{"compound": "BaWO4", "space_group": "Cmcm, #63", "method": "HSE06@PBE", "calculated band gap [eV]": 3.79}